Within PBEsol on HSE06 geometries, interstitial H (charge +1; 4.0 Å into the orthorhombic Hf0.5Zr0.5O2 from the interface; nearest its centre are H at 0.0 Å, O at 1.0 Å and O at 2.0 Å) in a stack of orthorhombic-phase (100) Hf0.5Zr0.5O2 on top of a-SiO2 (remark: atoms' shifts narrowly missed their lab check; one small model of the interface; the alloy is an ordered stand-in) is found to have an initial-state O 1s binding-energy shift caused by the defect (one atom 2.6 Å from the defect's centre, the lower in value of 2 sorts there) of 0.13 eV, an initial-state O 1s binding-energy shift caused by the defect (one atom 2.6 Å from the defect's centre, the higher in value of 2 sorts there) of 0.22 eV, an initial-state O 1s binding-energy shift caused by the defect (one atom 2.7 Å from the defect's centre) of 0.20 eV, an initial-state Hf 4f binding-energy shift caused by the defect (one atom 2.7 Å from the defect's centre, the lower in value of 2 sorts there) of 0.12 eV, an initial-state Hf 4f binding-energy shift caused by the defect (mean over 2 atoms 2.7 Å from the defect's centre, the higher in value of 2 sorts there) of 0.20 eV and an initial-state Zr 3d binding-energy shift caused by the defect (one atom 3.0 Å from the defect's centre) of 0.18 eV.
Interstitial Hf (charge +4; 1.4 Å into the amorphous SiO2 from the interface; nearest its centre are Hf at 0.0 Å, O at 1.9 Å and O at 2.0 Å) in a stack of (001)-oriented monoclinic HfO2 on amorphous SiO2 was studied in PBEsol on HSE06 geometries (remark: atoms' shifts narrowly missed their lab check; one small model of the interface; includes a wider rearrangement of the stack; atoms move off their sites), where its initial-state O 1s binding-energy shift caused by the defect (one atom 1.9 Å from the defect's centre) equals 1.28 eV, its initial-state O 1s binding-energy shift caused by the defect (one atom 2.0 Å from the defect's centre, the lower in value of 2 sorts there) equals 0.72 eV, its initial-state O 1s binding-energy shift caused by the defect (one atom 2.0 Å from the defect's centre, the higher in value of 2 sorts there) equals 0.90 eV, its initial-state O 1s binding-energy shift caused by the defect (one atom 2.1 Å from the defect's centre) equals 1.19 eV, its initial-state O 1s binding-energy shift caused by the defect (one atom 2.2 Å from the defect's centre) equals 1.76 eV and its initial-state Si 2p binding-energy shift caused by the defect (one atom 3.2 Å from the defect's centre) equals 1.13 eV.